First-principles data

Within r2SCAN, Y$_2$OsPt$_3$Si$_4$ (space group P$\bar{4}$m2) is found to have a V/N of 16.9 A^3/atom.